Compound & Symmetry & System & Method & Remark & E$_{vac}$ − E$_{CBM}$ [eV] \\
\hline
(11$\bar{2}$0) B$_{5}$SbAs$_{4}$ surface & R3m, No. 160 & d$_{slab}$ = 3.4 Å & HSE06 & - & 3.87 \\
(010) InAl$_{4}$P$_{4}$As surface & Imm2, No. 44 & d$_{slab}$ = 7.9 Å & r2SCAN & - & 4.17 \\
ZnAlPS & - & film, in (11$\bar{2}$0) orientation,, ~13 Å thick, indexed on the ordered crystal's axes, outermost P replaced by N & HSE06 & - & 3.16 \\
ZrTi2GeO8 & Cmm2 & (100) surface, 9.7 Å film & r2SCAN+rVV10 & - & 6.04 \\
Mo$_{2}$Se$_{3}$Te & - & Se-site S (site 2 of 3) in a sheet, site fraction 1/18 & PBEsol & doubtful & 4.03 \\
Cd2SnSiP4 & I-4 & (100) surface, 14.4 Å film & MS1 & - & 3.83 \\
Sn2PtS6 & R-3 & sheet, 2 layers & TASK & - & 4.45 \\
scandium(III) bromide & - & free-standing 2D crystal & MS-PBEl & - & 3.78 \\
(010) GaAl$_{2}$Sb$_{3}$ surface & Cc, No. 9 & d$_{slab}$ = 19.5 Å & r2SCAN & - & 4.06 \\
(110) sodium tetrahydridoborate surface & P4$_{2}$/nmc, No. 137 & d$_{slab}$ = 9.0 Å & r2SCAN & - & 0.42 \\
SbS$_{2}$ & - & S-site Te (next to 1 Sb) in a sheet, site fraction 1/20 & HSE03 & doubtful: the cells may differ in a second way, such as a distortion that only some of them made, so their differences needn't come from the stated change & 3.27 \\
(100) In$_{3}$Al$_{2}$P$_{5}$ surface & C2, No. 5 & d$_{slab}$ = 9.0 Å & r2SCAN & - & 4.47 \\
MgPbF6 & R-3 & (11-20) surface, 13.3 Å film & vdW-DF3-opt2 & - & 6.85 \\
MgCd4Se2Te3 & Cm & (010) surface, 4.5 Å film & HISS & - & 3.22 \\
nickel(IV) oxide & P6$_{3}$mc, No. 186 & free-standing 2D crystal, 4 monolayers & HSE06+D3 & - & 6.84 \\
Mg2SeTe & R-3m & (11-20) surface, 10.0 Å film & TASK & - & 2.39 \\